DFT results

With LDA, we obtain for neutral H_i in ordered Si0.5Sn0.375Ge0.125 (P-43m) (32-atom cell, from the pure elements) (remark: doubtful: it includes the strain energy of another functional's geometry) a formation energy of 0.85 eV.
Calculations on neutral V_Ag in ScAgZrS4 (Imma) (28-atom cell, from the pure elements) with HSE06 (remark: doubtful: it includes the strain energy of another functional's geometry) yield a formation energy of 1.75 eV.
Calculations on neutral Li_i in KNaTeBr6 (P312) (27-atom cell, from the pure elements) with HSE06 (remark: doubtful: it includes the strain energy of another functional's geometry) yield a formation energy of -1.14 eV.
Calculations on neutral N_i in Ir5RhAl6 (Cmmm) (36-atom cell, from the pure elements) with r²SCAN yield a formation energy of 3.50 eV.
With PBEsol, we obtain for neutral V_In in Zr3Co2In3 (P31m) (24-atom cell, from the pure elements) a formation energy of 2.42 eV.
Calculations on neutral S_i in Cs2CdS2 (Ibam) (50-atom cell, from the pure elements) with MACE-MPA-0 (machine-learned potential) yield a formation energy of 0.23 eV.
With PET-MAD-S 1.6 (machine-learned potential), we obtain for a neutral N vacancy in HfN (P63/mmc) (36-atom cell, N-rich) a formation energy of 3.69 eV.
With SevenNet-0 (machine-learned potential), we obtain for a neutral Ni vacancy (site 2 of 3) in Fe2CoNi5 (Pbam) (32-atom cell, from the pure elements) a formation energy of 1.20 eV.